First-principles data

## tungsten(IV) sulfide, isolated sheet
HSEsol results
calculated largest eigenvalue gap in the neighborhood of the Fermi level: 2.567 eV
calculated energy of the lowest unoccupied state relative to the highest occupied state: 2.567 eV

## A7 elemental antimony, substitutional germanium atom, 1 of 32 replaced
GGA-PBEsol results
remark: doubtful
average DOS within approximately ±0.4 eV of the Fermi level: 0.217 states/eV per atom

## In3Al5N8 (Pm), neutral vacant nitrogen site (site 3 of 8), 32-atom host supercell
GGA-PBEsol results
remark: doubtful
cell spin magnetic moment: 0.500 μ_B
largest on-site spin moment: 0.018 μ_B

## cerium hexaboride (Pm-3m)
GGA-PBE results
largest on-site spin moment: 0.548 μ_B
expt.: ordered moment 0.7 μB (CaB6 type, for Ce, 1.3 K)

## SnGeSi2O8 (C2)
r²SCAN results
formation energy: -2.32 eV per atom

## MoSeTe (P-3m1), isolated sheet, 2 monolayers
MACE-MPA-0+D3(BJ) (machine-learned potential) results
cleavage energy Ecl: 0.57 J m-2

## hcp Ag (P63/mmc), (0001) surface, 4.8 Å film
GGA-PBEsol results
remark: doubtful: it includes the strain energy of another functional's geometry
surface energy γ: 1.01 J m-2
expt.: Ag (Fm-3m): mean surface energy 1.1 J/m² (solid-vapour, at the melting point)

## Zr2TiMoSi8 (P2)
AM05 results
average DOS within approximately ±0.4 eV of the Fermi level: 0.313 states/eV per atom

## TiAlO3 (R3c)
GGA-PBEsol results
unit cell dimension a: 4.954 Å
cell length c: 13.31 Å
theoretical density: 4.328 g/cc
average distance from each atom to its closest neighbor: 1.897 Å
average bond length from Al to its 6 closest atoms: 1.929 Å

## NaCl-type indium(II) telluride(110) surface, t_film = 13.1 Å
revPBE+D3(BJ) results
vacuum work function: 4.17 eV

## WGeSi (I4mm)
r²SCAN results
average DOS within approximately ±0.2 eV of the Fermi level: 0.102 states/eV per atom

## Ti4PdPt3Sn3Si (R3m)
rSCAN results
formation energy: -0.86 eV per atom

## Pt2GeSi (Pmn21), (100) surface, 5.5 Å film
GGA-PBE results
average DOS within approximately ±0.2 eV of the Fermi level: 0.439 states/eV per atom

## elemental ruthenium(001) surface (Fm-3m), t_film = 16.9 Å
LDA results
average DOS within approximately ±0.2 eV of the Fermi level: 1.278 states/eV per atom

## TaNb3N4 (Pmm2), neutral N vacancy (next to 4 Nb and 2 Ta), 32-atom cell
LDA results
average displacement of first-nearest-neighbor atoms away from the defect site: 0.011 Å
maximum displacement of a host atom from its unrelaxed position: 0.018 Å

## Hg2MgS2Se (I-4m2), (100) surface, 8.4 Å film
GGA-PBEsol results
surface energy γ: 0.33 J m-2

## Pb5S4Se(11-20) surface (R-3m), t_film = 8.4 Å
GGA-PBEsol results
ionization potential (IP): 4.62 eV

## α-quartz SiO2 (P3221), (0001) surface, 7.4 Å film
GGA-PBE results
average distance from each atom to its closest neighbor: 1.592 Å
slab thickness between the outermost nuclei: 6.664 Å
separation of the closest pair of atoms: 1.526 Å

## Li2PdAl(110) surface (F-43m), t_film = 6.5 Å
GGA-PBEsol results
remark: doubtful
average DOS within approximately ±0.2 eV of the Fermi level: 0.509 states/eV per atom

## wurtzite gallium monoarsenide, neutral vacant arsenic site, As-rich environment, 36 atoms per supercell
PBE+D3 results
remark: doubtful: it includes the strain energy of another functional's geometry
formation energy E_f: 3.06 eV

## InAlN2 (Cm), (010) surface, 8.3 Å film
r²SCAN results
electron affinity χ: 4.04 eV

## AgP2BiSe6 (R-3), isolated sheet, 2 monolayers
PBE+D3(BJ) results
ionization potential (IP): 5.43 eV

## Cs4MnCoS4 (I222)
GGA-PBE results
largest on-site spin moment: 4.070 μ_B
Hill shear modulus: 8.55 GPa
VRH Young's modulus: 22.86 GPa
frequency of the highest optical mode at Γ in the computed cell: 302.1 cm^-1
ν_VRH: 0.337
speed of sound (longitudinal, polycrystalline): 2.949 km s⁻¹

## Ta3B2, thin (100)-oriented layer, thickness: approx. 9 Å
GGA-PBE results
average DOS within approximately ±0.2 eV of the Fermi level: 0.525 states/eV per atom